r2SCAN+rVV10 predicts that a surface O atom (bonded to 3 La, and to Zr of the adsorbate; 0.3 Å below the adsorbate-free surface's top heavy atom) beside the adsorbed product of the step O-Zr(NEtMe)3* + H2O → O-Zr(NEtMe)2(OH)* + HNEtMe (earlier: Zr(NEtMe)4 binds at O-H and loses NEtMe as HNEtMe) on hydroxylated hexagonal La2O3(0001), with 10.0 OH per nm² (coverage 0.83 per nm²) (remark: one of several forms of this termination; the surface is metastable, as it has a lower form; the product may have lower forms) has a shortest O–La bond of 2.57 Å, a longest O–La bond length of 2.69 Å and an O(surface)-Zr(adsorbate) bond distance of 1.91 Å.